Simulation summary

At the r2SCAN with HSE06 band edges level, Li at the Zn position in BaZnAsF (P4/nmm) shows a transition level ε(0/-1) measured from the VBM of 0.04 eV and a transition level ε(0/-1) measured down from the CBM of 0.97 eV.
At the DD-RSH-CAM level, Si at the Al position in rhombohedral perovskite BiAlO3 shows a transition level ε(+1/0) measured from the VBM of 4.69 eV and a transition level ε(+1/0) measured down from the CBM of 0.00 eV.
At the DD-RSH-CAM level, a Se vacancy in Ba2SiSe4 (P21/m) (4f site at (0.01, 0.51, 0.28)) (remark: further charges may be stable) shows a transition level ε(+2/+1) measured from the VBM of 1.37 eV, a transition level ε(+2/+1) measured down from the CBM of 2.45 eV, a transition level ε(+1/0) measured from the VBM of 1.50 eV and a transition level ε(+1/0) measured down from the CBM of 2.32 eV.
At the HSE06 level, Be at the Si position in 4H-SiC (on the 2b lattice site, (x, y, z) = (1/3, 2/3, 0.25)) shows a transition level ε(-1/-2) measured from the VBM of 1.15 eV and a transition level ε(-1/-2) measured down from the CBM of 1.99 eV. Experimentally, SiC (phase not stated) has a defect level above the valence band of 0.42 eV (for Be, Hall mobility, acceptor, one of two levels of double acceptor, simplified analysis, Hall measurements).